Computed values

Co2As2O5 (space group No. 2) / r2SCAN+U / volume per atom 13.5 Å3/atom
SnGeTe3 (space group No. 162) / rev-vdW-DF2 / volume per atom 31.7 Å3/atom
CdIn2PbAs4 (space group No. 121) / r2SCAN+rVV10 / formation enthalpy -0.19 eV atom⁻¹
CuMgCdInSe4 (space group No. 82) / the RPA on formation and cohesion (on r2SCAN's orbitals) / formation energy from exact exchange plus RPA correlation (EXX+RPA) -0.84 eV atom⁻¹ / cohesive energy in the random-phase approximation 3.04 eV atom⁻¹
LuIrO4 (space group No. 14) / r²SCAN / maximum local moment m_max 0.76 Bohr magnetons / magnetisation μ_0M 0.00 T / magnetic energy difference ΔE = E_other − E_FM (lowest-energy other order) -13 meV per magnetic atom
Ca3La2Fe2Nb2As2N6S (space group I4/mmm) / GGA-PBEsol / modulus of rigidity (G) 64 GPa / modulus of elasticity 159 GPa
La2PtBiSb (space group P3m1) / r2SCAN+D4 / calculated band gap 0.00 eV
(20-21)-oriented Ta2NbCo9 surface (space group No. 164) / r²SCAN / surface energy σ 2.55 J m-2